crystal; system; functional; remark; result
polar Pca2₁ phase of HfO2 with 12.5 cat.% Sm and compensating vacancies on 3.12% of O sites; zero stress, single Hf28Sm4O62 SQS cell, homogeneous polarization switching with polar and spacer layers interchanged; DFT (PBEsol); not checked against measurements; "ferroelectric switching barrier 48.4 meV per formula unit; E_reversed − E_initial (dopants fixed in place) 46.2 meV per formula unit; spontaneous polarisation along c, taken as half the switched charge 42.0 μC cm⁻²"
wurtzite GaN doped with 50% Lu on the cation sites; zero stress, single Ga24Lu24N48 SQS, lowest-energy unconstrained switching path found, 48 f.u. reversed; DFT-LDA; not checked against measurements; ferroelectric switching barrier 56.8 meV per formula unit
polar orthorhombic (Pca21) Hf0.5Zr0.5O2 with Zn on 3.12% of the cation sites and compensating vacancies on 1.56% of the O sites; stress-free, one quasi-random Zr16Hf15ZnO63 cell, uniform polarization reversal with oxygen crossing the cation planes, through Pbcm; DFT (PBEsol); not checked against measurements; "ferroelectric switching barrier 143.7 meV per formula unit; E_reversed − E_initial (dopants fixed in place) 0.6 meV per formula unit; spontaneous polarisation along c, taken as half the switched charge 66.3 μC cm⁻²"
polar Pca2₁ phase of Hf0.5Zr0.5O2 with 6.25 cat.% Ni and compensating vacancies on 3.12% of O sites; σ = 0, Hf15Zr15Ni2O62 SQS (one configuration), homogeneous P reversal through Pbcm, O anions traversing the metal planes; r2SCAN meta-GGA; not checked against measurements; "ferroelectric switching barrier 174.2 meV per formula unit; E_reversed − E_initial (dopants fixed in place) 26.1 meV per formula unit; spontaneous polarisation along c, taken as half the switched charge 70.7 μC cm⁻²"